Calculated properties

We ran DFT-r2SCAN on AlSb (F-43m) with Cd on 1.56% of the Al sites (2.7×10²⁰ cm⁻³) (periodic array of neutral dopants, at the undoped r2SCAN+rVV10 lattice, no spin-orbit coupling) (remark: the same calculation in HSE06 missed its lab check) and found that its optical effective mass of the holes is 0.432 m_e and its unscreened plasma energy is 0.925 eV. When BAs (F-43m) with 6.25% of the As atoms replaced by C (2.3×10²¹ cm⁻³) (periodic neutral impurities, r2SCAN lattice of the undoped host, spin-orbit coupling neglected) is calculated with DFT-r2SCAN (remark: the same calculation in HSE06 missed its lab check), the optical effective mass of the holes is 0.389 m_e and the unscreened plasma energy is 2.85 eV. We ran HSE06 on r2SCAN geometries on AlP (F-43m) with Cd on 6.25% of the Al sites (1.5×10²¹ cm⁻³) (periodic array of neutral dopants, at the undoped r2SCAN lattice, no spin-orbit coupling) (remark: this method missed its lab check; the mass is rough, as the band is strongly mixed) and found that its optical effective mass of the holes is 0.667 m_e and its unscreened plasma energy is 1.77 eV. We ran HSE06 on r2SCAN+rVV10 geometries on HfS<sub>2</sub>, P-3m1 phase, with 2.08% of S replaced by N (6.2 × 10^20 cm^-3) (bulk layered structure, periodically repeated neutral impurities, r2SCAN+rVV10 lattice of the pure host, spin-orbit coupling not included) (remark: this method missed its lab check) and found that its optical effective mass of the holes is 0.833 m_e and its unscreened plasma energy is 1.01 eV.